First-principles data

Zr₃In in contact with a-ZrO₂ was studied in r2SCAN with HSE06 band edges (remark: a learned potential made the glass; doubtful), where its p-type Schottky barrier equals 4.20 eV.

α-Pt₂Si(112) deposited on tetragonal BaTiO₃(110) was studied in r2SCAN+rVV10 (remark: this method failed a lab check: work of separation), where its work of separation per unit area equals 1.29 J m-2.

Within r2SCAN with hybrid band edges, the interface between a-GeO₂ and 4H-SiC (remark: a learned potential made the glass) is found to have a valence-band offset ΔEv (barrier for holes from 4H-SiC into GeO₂) of 3.454 eV.

Within r2SCAN+rVV10, I4/mcm Ta5Si3(110) on F-43m ZnTe(110) is found to have a minimum atom–atom distance between film and substrate of 2.69 angstrom and an interfacial dipole shift of -0.08 eV.

Within r2SCAN+rVV10, monoclinic ZrS₃(001) deposited on loellingite FeAs₂(010) is found to have a work of separation per unit area of 0.29 J m-2, a minimum atom–atom distance between film and substrate of 3.28 angstrom and an interfacial dipole shift of -0.18 eV.

Within r2SCAN+rVV10 with HSE06 band edges, the monoclinic ZrSe₃(001)/trigonal ZrSe₂(0001) heterojunction is found to have a ΔEv (ZrSe₃ relative to ZrSe₂) of 0.10 eV and a ΔEc (ZrSe₃ relative to ZrSe₂) of 0.20 eV.

Within r2SCAN+rVV10, rhombohedral B₁₃C₂(011̄2) deposited on orthorhombic Cu₃Ge(001) is found to have a work of separation per unit area of 2.82 J m-2, a minimum atom–atom distance between film and substrate of 1.98 angstrom and a contact potential of 0.62 eV.

Within r2SCAN with HSE06 band edges, the interface between Cr and ZnSe(001) (remark: this method failed a lab check: a barrier's change between two contacts on one III–V crystal; this method failed a lab check: a barrier's change between two nitrides or other such compounds on Si or Ge) is found to have an n-type Schottky barrier of 1.45 eV and a p-type Schottky barrier of 0.84 eV. As measured, Cr on ZnSe has a Schottky barrier for electrons of 1.26 eV (Cr/Au contact, vapour-phase-grown ZnSe).

Within a dielectric-dependent hybrid + SOC, the junction between LaScO₃ and La₀.₅Y₀.₅Al₀.₂₅Sc₀.₇₅O₃ on a (001) NdScO₃ substrate (remark: this method failed a lab check: barrier for electrons) is found to have a ΔEc (La₀.₅Y₀.₅Al₀.₂₅Sc₀.₇₅O₃ relative to LaScO₃) of 0.155 eV.

Pm-3m LaAlO3(110) on I4/mmm WSi2(001), which rearranged was studied in r2SCAN+rVV10 (remark: this method missed its lab check), where its film-normal component of the film material's bulk static dielectric tensor equals 29.5 and its high-frequency relative permittivity ε∞ of the film's bulk crystal along the interface normal equals 4.48.

Within r2SCAN with HSE06 band edges, the interface between ZrB₁₂ and Ga₂AsP(001) (remark: this method failed its lab check) is found to have an n-type Schottky barrier of 0.85 eV and a p-type Schottky barrier of 0.96 eV.

Within HSE06, O_P substitutional defect at the interface between Au(001) and InP(001) (areal density 1.43 × 10¹⁴ cm⁻²) (remark: an idealized interface; the same calculation in r2SCAN failed its lab check on Si and Ge) is found to have an n-type Schottky barrier height of 0.25 eV and a φB,p of 1.10 eV.

Within r2SCAN with HSE06 band edges, largely disordered Y3Ru on amorphous ZrO2 with 2 O/nm² between them (remark: a learned potential made the glass; doubtful) is found to have a p-type Schottky barrier of 4.376 eV.

tetragonal ZnSnAs₂(110) deposited on cubic InP(110) was studied in r2SCAN+rVV10, where its work of separation per unit interface area equals 1.63 J m-2, its d_min across the interface equals 2.34 angstrom and its potential step due to the interface dipole equals 0.05 eV.

Within r2SCAN, the interface between Ca and 4H-SiC(0001) is found to have an interfacial energy σ of 1.16 J m-2.

Within r2SCAN+rVV10 with HSE06 band edges, Co(0001) on a HfO₂(001) (baddeleyite structure) substrate is found to have an n-type Schottky barrier of 1.85 eV.